Simulation summary

[PET-OMat-S (machine-learned potential)] Ga4Pd4ZrSr [P4mm] (remark: without LO-TO splitting): top zone-centre optical mode = 274 1/cm